{"formula": "tetragonal BaSr2MgP2O", "sg": "I4mm", "xc": "TASK", "electron effective mass [m0]": 0.38}
{"formula": "orthorhombic ordered Cd0.5Zn0.5Te", "sg": "Fdd2", "xc": "DFT (r2SCAN)", "atomic volume [Å³/atom]": 31.7}
{"formula": "monoclinic NaZrPO5", "sg": "C2/c", "xc": "DFT (r2SCAN)", "remark": "doubtful", "harmonic mean of the directional hole effective masses [m0]": 0.863}
{"formula": "monoclinic RuSe4", "sg": "C2/m", "xc": "PBEsol+DMFT", "largest long-lived d-shell local moment in the paramagnetic state [μ_B]": 0.043, "largest instantaneous d-shell moment m_inst [μ_B]": 1.368, "quasiparticle mass enhancement": 1.064}